Within DFT-r2SCAN, a tetragonal Mn2AgAl3(101) slab in P4/mmm (film 10.7 angstroms in thickness) is found to have a total magnetic moment per atom of 1.09 Bohr magnetons per atom. 12R-Ba4ZrRu3O12 was studied in DFT-HSE06, where its total magnetic moment per atom equals 0.20 Bohr magnetons per atom. Within DFT-PBEsol, trigonal BaRhTeO6 in P312 is found to have a total magnetic moment per atom of 0.11 Bohr magnetons per atom. The (110) surface of NiO2F in C2221 (4.0 Å film) was studied in DFT-HSE06, where its total magnetic moment per atom equals 0.25 Bohr magnetons per atom. Within HISS, tetragonal HoCu2Si2 in I4/mmm is found to have a total magnetic moment per atom of 0.80 Bohr magnetons per atom. hexagonal MgNi3 in P63/mmc was studied in v2-sregTM, where its total magnetic moment per atom equals 0.32 Bohr magnetons per atom. a tetragonal Rb2OsCl4Br2(101) slab in I4/mmm (film 11.6 angstroms in thickness) was studied in DFT (LDA), where its total magnetic moment per atom equals 0.22 Bohr magnetons per atom. Within rVV10, ZrV2Te6 in C2/m is found to have a total magnetic moment per atom of 0.31 Bohr magnetons per atom. Within DFT-PBEsol, the (010) surface of Ce4N2Se3 in C2/c (9.9 Å film) is found to have a total magnetic moment per atom of 0.40 Bohr magnetons per atom. TmCrO4 in I41/amd was studied in DFT-HSE06 (remark: doubtful: the run may have ended in a false, metastable or unconverged electronic or spin state), where its total magnetic moment per atom equals 0.17 Bohr magnetons per atom. a tetragonal MnFe2Pt(100) slab in I4/mmm (film 5.4 angstroms in thickness) was studied in DFT-r2SCAN (remark: not the ground state), where its total magnetic moment per atom equals 2.67 Bohr magnetons per atom. a rhombohedral CoCu(11-20) slab in R-3m (film 6.2 angstroms in thickness) was studied in DFT-r2SCAN, where its total magnetic moment per atom equals 0.94 Bohr magnetons per atom.